Computed values

Task: estimate the r2SCAN result for LaMgPd2Ge2 [P-3m1].
Answer: V_zz at the La nucleus -1.56 ×10²¹ V/m², (V_xx − V_yy)/V_zz at the La site 0.00, La quadrupolar coupling magnitude 7.75 MHz, maximum lanthanum nuclear quadrupole resonance (NQR) frequency 1.66 MHz, V_zz at the Mg nucleus 0.88 ×10²¹ V/m² and (V_xx − V_yy)/V_zz at the Mg site 0.00